First-principles data

Within PBEsol, Ca5Si2N6 (space group C2/m, no. 12) is found to have a B_0 of 102 GPa.
Hg3Mo8Se16 (space group P-3m1) was studied in r²SCAN+rVV10, where its modulus of rigidity equals 22 GPa and its Young's modulus equals 57 GPa.
LiPd2Al4 (space group R-3m, no. 166) was studied in r2SCAN, where its plasma energy (minimum over polarisation directions) equals 7.48 eV, its E_p,mid/E_p,max of the three principal plasma energies equals 1, its fraction of incident solar radiation absorbed by a flat surface equals 25 %, its T_vis (daylight, 10 nm thick film) equals 70 %, its −Re(ε)/Im(ε) at a wavelength of 800 nm equals 5.05 and its reflectance (800 nm) equals 92 %.
Within phonons alone in r²SCAN, at 300 K, MoNiP2 (space group P6_3/mmc, no. 194) (spin-orbit: if heavy) is found to have a phonon-limited electrical resistivity at 300 K (r2SCAN, including any spin-orbit correction) of 21.77 μΩ cm and a r2SCAN electron mean free path at 300 K, including any spin-orbit correction of 11.7 nm.
Within r2SCAN, CoF2 (space group Pa-3, no. 205) is found to have a mass density of 5.06 g cm⁻³, an energy above the lowest-energy combination of other phases of 29 meV/atom and a cohesive energy per atom of 4.38 eV per atom. In experiments on CoF2 (P42/mnm), the density is 4.43 g/cm³ and the cohesive energy is 4.37 eV per atom (heats of formation).
Within HSE06, on the structure from r²SCAN, of the electrons alone, at long wavelengths, KRuO3 (space group P63/mmc) is found to have an optical refractive index of 3.014 and a birefringence of 0.166.
Within HSE06, Al3(As4O6)(AsO4)3 (space group P-43n) is found to have a calculated VBM–CBM gap of 5.23 eV.
MgNi3O7 (space group R-3) was studied in HSE06, where its calculated VBM–CBM gap equals 2.86 eV.
Within r2SCAN, ZnSnO2F2 (space group Pmmm, no. 47) is found to have a magnetization M of 0.00 μ_B/atom.
Within vdW-DF-cx, RhTe (space group R-3m, no. 166) is found to have a formation energy per atom of -0.14 eV per atom.
Pb2Ac2O7 (space group Fd-3m) was studied in r2SCAN, where its formation energy per atom equals -2.31 eV per atom.
Ti5Cd2C3 (space group R-3m, no. 166) was studied in PBEsol, where its magnetization M equals 0.00 μ_B/atom.
Within HSE06, with r²SCAN's spin-orbit correction, ordered Ga0.5Al0.5N (space group P3m1, no. 156) is found to have a calculated energy gap of the photodiode's absorbing layer of 4.25 eV.
NbReS4 (space group Pmma, no. 51) (temperature: 300) was studied in r²SCAN+rVV10, where its κ_ph ∥ c (300 K, BTE, r2SCAN) equals 70.06 W/(m·K).
Within r²SCAN+U, Li6Mg7Ni12Ta2O27 (space group P-3m1, no. 164) (temperature: 300) is found to have a Γ_4ph/Γ_total of heat-carrying phonons at 300 K (r2SCAN+U, BTE) of 3.3 % and a thermal-conductivity-weighted median phonon mean free path Λ_50 at 300 K (Boltzmann transport, r2SCAN with Hubbard U) of 91.8 nm.
Cd2AsP (space group P21/c) was studied in r²SCAN+rVV10, where its modulus of rigidity equals 29 GPa and its Young's modulus equals 77 GPa.
Mo5Si2As (110) (space group I4/mcm, no. 140) was studied in r2SCAN, where its γ_surf equals 1.24 J m⁻².
CaAu2Si2 (space group I4/mmm, no. 139) was studied in r²SCAN+rVV10, where its formation energy per atom equals -0.51 eV per atom.
La4TiV4O15 (space group C2/c, no. 15) was studied in r2SCAN, where its B_0 equals 186 GPa.
Within r2SCAN, Ti6Sn7O26 (space group P2_1/c, no. 14) is found to have a volume per atom of 11.2 Å³ per atom.
Hf3InP2 (space group P6_3/mmc, no. 194) was studied in r2SCAN, where its calculated VBM–CBM gap equals 0.00 eV.
Within r²SCAN+rVV10, Ag3ZrTeI5 (space group Cm, no. 8) is found to have a modulus of rigidity of 5 GPa and a Young's modulus of 13 GPa.
Within r2SCAN, the (13-1) facet of coesite (SiO2) is found to have a γ_surf of 2.09 J m⁻². As measured, SiO2 (phase not stated) has a mean surface energy of 0.2577 J/m² (powder, filler surface in air, sum of dispersion and polar components, gravimetric wetting measurement).
Ag4Sn (space group R-3m, no. 166) was studied in r²SCAN+rVV10, where its volume per atom equals 18.2 Å³ per atom.